[r2SCAN] alpha-quartz silicon dioxide, interstitial Na, spin-polarized, total moment 1 μB at charge state 0 and 0 μB at charge state -1, not the lowest-energy structure but a metastable one at charge state -1 (remark: one charge is never the lowest (negative U)): mass-weighted atomic displacement between the relaxed 0 and -1 charge states = 7.10 amu^½ Å, maximum atomic displacement between charge states 0 and -1 = 1.06 Å
[r2SCAN] InGaZnO4 in a low-density amorphous state at 5.24 g/cm³, O atom (bonded to 3 In and 1 Zn; to 2 In and 1 Zn without the defect; 3.29 Å from the defect) at interstitial H (charge -1; as H on metal; nearest metals Zn at 1.6 Å, In at 2.0 Å, Ga at 2.9 Å, Ga at 3.1 Å and In at 3.3 Å) (remark: not checked against measurements; a learned potential made the glass; usually not the lowest form at this charge; without the cell's charged background, about 0.2 eV higher per unit of positive charge; with the core hole its sign may differ): initial-state O 1s core-level binding energy shift relative to the O average in the defect-free film = -0.47 eV, ΔEB(O 1s, initial state) with respect to the same site in the defect-free cell = -0.28 eV